First-principles data

Calculations on F substituting for O (site 2 of 4) in CaTiGe2O7 in C2 (1 in 21) with DD-r²SCANH (remark: doubtful: the result may owe much to the strain of another method's geometry) yield a theoretical widest gap near the Fermi level of 3.497 eV and a theoretical gap between filled and empty levels of 1.859 eV.
With HSE, we obtain for a sheet of ZrSn2Se6 a theoretical widest gap near the Fermi level of 1.091 eV and a theoretical gap between filled and empty levels of 1.091 eV.
With LDA, we obtain for GeGa₄Se₇ in Pc a theoretical widest gap near the Fermi level of 1.490 eV and a theoretical gap between filled and empty levels of 1.490 eV.
Calculations on Cr substituting for Sn (site 1 of 2) in SnS₂ in R3̄m (1/12 substitution) with HSE yield a theoretical widest gap near the Fermi level of 1.290 eV, a theoretical gap between filled and empty levels of 0.225 eV, a net spin moment of the cell of 2 μB and a largest spin moment on one atom of 3.008 μB. When undoped SnS2 (CdI2 type, P-3m1) is measured, the band gap is 2.22 eV (single crystal, 300 K, indirect, allowed transitions, optical absorption).
With SCAN, we obtain for Si substituting for Ge in scheelite-type ZrGeO₄ (10% Si doping) a theoretical widest gap near the Fermi level of 4.504 eV and a theoretical gap between filled and empty levels of 4.504 eV.
With r²SCAN, we obtain for P substituting for N (next to 1 Mg, 2 Sc and 1 Sn) in MgScSnN₃ in Cc (1/24 substitution) a theoretical widest gap near the Fermi level of 2.290 eV and a theoretical gap between filled and empty levels of 2.290 eV.
Calculations on P substituting for O (site 2 of 3) in Mn₄SnO₈ in C2/m (1/16 substitution) with HSE (remark: not the ground state) yield a theoretical widest gap near the Fermi level of 1.926 eV, a theoretical gap between filled and empty levels of 1.926 eV, a net spin moment of the cell of 33 μB and a largest spin moment on one atom of 4.413 μB.
Calculations on Cd substituting for Zn in Y₂NiZnO₆ in R3̄ (1/4 substitution) with DD-RSH-CAM yield a theoretical widest gap near the Fermi level of 3.120 eV and a theoretical gap between filled and empty levels of 3.120 eV.
Calculations on Cd₅HgSe₆ in Cm with WC yield a theoretical widest gap near the Fermi level of 0.325 eV and a theoretical gap between filled and empty levels of 0.325 eV.
With PBE0, we obtain for Gd₃AlO₆ in Cmc2₁ a theoretical widest gap near the Fermi level of 6.407 eV, a theoretical gap between filled and empty levels of 6.407 eV and a largest spin moment on one atom of 6.929 μB.
Calculations on Cu₂CdSiSe₄ in I4̄2m with Hartree-Fock yield a theoretical widest gap near the Fermi level of 8.157 eV and a theoretical gap between filled and empty levels of 8.157 eV.
Calculations on Zr substituting for Sn in chalcopyrite CdSnAs2 in I-42d (12.5% Zr) with B3LYP yield a theoretical widest gap near the Fermi level of 0.909 eV and a theoretical gap between filled and empty levels of 0.909 eV. When undoped CdSnAs2 (chalcopyrite, I-42d) is measured, the band gap is 0.26 eV (298 K).